DFT results

Task: estimate the derived from HSE06, and from the study of a defect (r2SCAN+rVV10, against HSE06's band edges) result for a Be atom occupying an Al lattice site in RhAlBr2Cl4 (space group C2/c).
Answer: energy separation between the dopant's acceptor level and the closer band edge 1.19 eV

Q: What does derived from HSE06, and from the study of a defect (r2SCAN, against HSE06's band edges, with one trapped carrier's self-interaction removed) give for a Li atom occupying a Zn lattice site in Zn11K8GeS16 (space group C2)?
A: The energy separation between the dopant's acceptor level and the closer band edge is 1.12 eV.

Task: estimate the derived from HSE06, and from the study of a defect (r2SCAN+rVV10, against HSE06's band edges, with one trapped carrier's self-interaction removed) result for Cs on Ba's site in Ba2BS6 (space group P21/c).
Answer: energy separation between the dopant's acceptor level and the closer band edge 0.69 eV

Q: What does derived from HSE06, and from the study of a defect (r2SCAN+rVV10, against HSE06's band edges) give for a Li atom occupying a Zn lattice site in Zn6As3Br2Cl (space group Pbam)?
A: The energy separation between the dopant's acceptor level and the closer band edge is 1.09 eV.

Task: estimate the derived from HSE06, and from the study of a defect (r2SCAN+rVV10, against HSE06's band edges, with one trapped carrier's self-interaction removed) result for a Sn atom occupying a Sb lattice site in CsSbS2 (space group C2/c).
Answer: energy separation between the dopant's acceptor level and the closer band edge 1.23 eV

Q: What does derived from HSE06, and from the study of a defect (r2SCAN, against HSE06's band edges, with one trapped carrier's self-interaction removed) give for Be on Al's site in ZnAlON (space group Pmn21)?
A: The energy separation between the dopant's acceptor level and the closer band edge is 1.68 eV.

Task: estimate the derived from HSE06, and from the study of a defect (r2SCAN+rVV10, against HSE06's band edges, with one trapped carrier's self-interaction removed) result for a Zn atom occupying an In lattice site in InCsTe2 (space group C2/c).
Answer: energy separation between the dopant's acceptor level and the closer band edge 0.83 eV

Q: What does derived from HSE06, and from the study of a defect (r2SCAN, against HSE06's band edges, with one trapped carrier's self-interaction removed) give for B on Si's site in Y3Si6N11 (space group P4bm)?
A: The energy separation between the dopant's acceptor level and the closer band edge is 0.77 eV.

Task: estimate the derived from HSE06, and from the study of a defect (r2SCAN, against HSE06's band edges) result for a Be atom occupying an Al lattice site in ordered Cs0.5Rb0.5Ga0.5Al0.5Se2 (space group C2).
Answer: energy separation between the dopant's acceptor level and the closer band edge 0.83 eV

Task: estimate the derived from HSE06, and from the study of a defect (r2SCAN, against HSE06's band edges) result for a Ca atom occupying an Y lattice site in Y3SbO6 (space group I213).
Answer: energy separation between the dopant's acceptor level and the closer band edge 1.52 eV

Task: estimate the derived from HSE06, and from the study of a defect (r2SCAN+rVV10, against HSE06's band edges, with one trapped carrier's self-interaction removed) result for Li on Mg's site in Mg6Pd5HfBr36 (space group C2).
Answer: energy separation between the dopant's acceptor level and the closer band edge 0.85 eV